DFT results

Al(111) (clean surface), adsorbed product of the step N2H4 → NH2* + NH2* (N2H4 dissociates at its N-N bond), coverage 0.91 × 10¹⁴ cm⁻² / r2SCAN on r2SCAN+rVV10 geometries (remark: the product may have lower forms) / post-adsorption work function φ 3.29 eV